DFT results

cubic NbC, (001)-oriented surface, 4.5 Å thick film
functional: GGA-PBE
work function Φ: 3.3 eV
experimental value: NbC (Fm-3m): work function = 3.8 eV

Pb5SSe2Te2 (R3m), (11-20) surface, 4.4 Å film
functional: GGA-PBEsol
calculated Eg (direct): 1.416 eV

Na₃BiO₄ (No. 13), Ge dopant on a Bi site (Ge_Bi), substitution level 1/4
functional: r²SCAN
substitution energy: -0.9 eV

Zr₄WC₅ (No. 166), neutral Zr monovacancy (V_Zr) (site 2 of 2), 30-atom simulation cell
functional: r²SCAN
DOS near EF (about ±0.4 eV): 0.375 states/eV per atom